Computed values

Formula  Symmetry  Case  Functional  Electron-phonon coupling constant λ  Electrons' mean free path at 300 K [nm]
Zr2CS MAX phase  P63/mmc  +3% biaxial strain in the (10-10) plane  DFT-r2SCAN  0.181  16.41